{"compound": "hexagonal Zr(10-11) on orthorhombic BaMgF4(010)", "method": "r²SCAN+rVV10", "minimum distance across the interface d_min [Å]": 2.21, "interface dipole [eV]": 1.40}
{"compound": "cubic RuAl(110) on monoclinic ZrS3(001)", "method": "r²SCAN+rVV10", "minimum distance across the interface d_min [Å]": 2.32, "interface dipole [eV]": -0.19}
{"compound": "cubic TiN(100) on tetragonal HgCdTe2(001) [zincblende (100)]", "method": "r²SCAN+rVV10", "minimum distance across the interface d_min [Å]": 3.00, "interface dipole [eV]": -1.38}
{"compound": "tetragonal MoO2(101) on monoclinic B4C(010)", "method": "r²SCAN+rVV10", "minimum distance across the interface d_min [Å]": 1.38, "interface dipole [eV]": -0.99}
{"compound": "Immm Nb3B4(011) on P-3m1 SrZn2As2(0001)", "method": "r²SCAN+rVV10", "minimum distance across the interface d_min [Å]": 2.57, "interface dipole [eV]": 0.14}
{"compound": "cubic C(110) on cubic TiNiSn(110)", "method": "r²SCAN+rVV10", "minimum distance across the interface d_min [Å]": 2.05}
{"compound": "monoclinic Pt6Si5(001) on monoclinic BaBiO3(001)", "method": "r²SCAN+rVV10", "minimum distance across the interface d_min [Å]": 1.59, "interface dipole [eV]": 1.43}
{"compound": "tetragonal TaO2(110) on tetragonal Sr2ZnN2(001)", "method": "r²SCAN+rVV10", "minimum distance across the interface d_min [Å]": 2.55, "interface dipole [eV]": 2.87}
{"compound": "cubic FeNi3(110) on trigonal Te(10-10)", "method": "r²SCAN+rVV10", "minimum distance across the interface d_min [Å]": 2.44, "interface dipole [eV]": -0.19}
{"compound": "hexagonal MoN(11-20) on rhombohedral MgB9N(0001)", "method": "r²SCAN+rVV10", "minimum distance across the interface d_min [Å]": 1.55, "interface dipole [eV]": -0.41}
{"compound": "I41/amd YSi2(101) on P-3m1 Ce2N2Se(01-11)", "method": "r²SCAN+rVV10", "minimum distance across the interface d_min [Å]": 1.72, "interface dipole [eV]": 0.80}
{"compound": "cubic TiW(100) [bcc (100)] on rock-salt NaH(100)", "method": "r²SCAN+rVV10", "minimum distance across the interface d_min [Å]": 1.84, "interface dipole [eV]": 2.68}
{"compound": "B20 PdGa(100) on monoclinic LaNbO4(110)", "method": "r²SCAN+rVV10", "minimum distance across the interface d_min [Å]": 1.95, "interface dipole [eV]": 1.73}
{"compound": "trigonal BiPO4(10-10) on zircon-type YVO4(100)", "method": "r²SCAN+rVV10", "minimum distance across the interface d_min [Å]": 2.23}
{"compound": "hexagonal Pd2Si(11-21) on chalcopyrite AgGaTe2(110)", "method": "r²SCAN+rVV10", "minimum distance across the interface d_min [Å]": 2.49, "interface dipole [eV]": 0.43}
{"compound": "hexagonal Ta4AlC3(0001) on tetragonal RbAgO(110)", "method": "r²SCAN+rVV10", "minimum distance across the interface d_min [Å]": 2.10, "interface dipole [eV]": 3.01}